{"compound": "ordered InP0.125As0.875", "space_group": "#146", "system": "+1.5% uniaxial strain along [1-100]", "method": "PBE", "elastic strain energy [meV atom⁻¹]": 1.167, "axial stress under uniaxial loading (tensile positive) [GPa]": 0.969}
{"compound": "FeCoPtNi", "space_group": "#47", "system": "+0.8% biaxial strain in the (001) plane", "method": "EAM (force field)", "elastic strain energy [meV atom⁻¹]": 0.533, "half-trace of the in-plane stress tensor (compression negative) [GPa]": 0.875}